Within r²SCAN, BeMn3O6 [R3] is found to have an atomic volume of 9.6 Å3/atom.

Within GGA-PBEsol, CdAlSbO [Cm] is found to have an atomic volume of 22.1 Å3/atom.

Within r²SCAN, ScV2Ga4 [I4/mmm] is found to have an atomic volume of 15.3 Å3/atom.

Within r²SCAN, TlBiTe2 (thallium bismuth telluride) [R3m] is found to have an atomic volume of 36.2 Å3/atom.